Crystal	Space group	Case	Functional	Theoretical bandgap energy [eV]
ordered In0.25Al0.75P0.5As0.5	Cm	(010)-oriented surface, t_film = 4.0 Å	N12-SX	2.7